## Co2AlSi3 (space group Pn-3m), (221) surface, spin polarization neglected
r2SCAN meta-GGA results
γ_surf: 1.86 J/m²

## La2AcNi6B6C3 (space group Immm), (100) surface, spin polarization neglected
r2SCAN meta-GGA results
γ_surf: 1.62 J/m²